DFT results

La3Ti2O7 (space group I4/mmm), (001) surface, ending in O over La; r2SCAN meta-GGA; surface formation energy 1.24 J m⁻²
IrSb2 (100) surface (space group P2_1/c), outermost layer Sb, subsurface Ir; r2SCAN meta-GGA; surface formation energy 1.06 J m⁻²
Sc5Sb4Te (space group I4/m), (100) surface, ending in ScSb over ScSb and ScTe; r²SCAN+rVV10; surface formation energy 0.91 J m⁻²
NdP3O9 (110) surface (space group C222_1), outermost layer NdO, subsurface 2 O; r2SCAN meta-GGA; surface formation energy 0.64 J m⁻²
Ta9VO25 (100) surface (space group I-4), outermost layer O, subsurface Ta (out of TaO), O (out of TaO2), half a layer of O, TaO (out of TaO2), O (out of TaO) and O; r2SCAN meta-GGA; surface formation energy 1.18 J m⁻²
CrSnO4 (11-1) surface (space group P2_1/c), outermost layer O, subsurface O and Cr2Sn2O4; r2SCAN meta-GGA; surface formation energy 0.95 J m⁻²
Hf5Al2C3 (space group R-3m), (01-12) surface, ending in Al over Hf, Hf, C and HfC; r2SCAN meta-GGA; surface formation energy 2.02 J m⁻²
KCr5S8 (91-1) surface (space group C2/m), outermost layer KCr5S8, subsurface KCr5S8; r2SCAN meta-GGA; surface formation energy 0.90 J m⁻²